DFT results

At the GGA-PBEsol level, a Bi_Ge center (next to 4 Si) in SnSiGe₂ [P-4m2] (1 in every 16 substituted) shows a calculated gap between filled and empty levels of 0.000 eV.

At the HISS level, Ca substituting for La in La2ZrO5 [Cmcm] (1 in 8) shows a calculated gap between filled and empty levels of 3.151 eV, a net spin moment of the cell of 1 μB and a largest spin moment on one atom of 0.799 μB.

According to MS1, a neutral In_As center in Ga₂In₂AsSb₃ [Amm2] (32-site supercell) has a calculated gap between filled and empty levels of 0.000 eV.

At the GGA-PBEsol level, a Zn_Cd center (site 3 of 4) in Hg₃Cd₄Te₇ [C2] (1 in every 8 substituted) shows a calculated gap between filled and empty levels of 0.000 eV.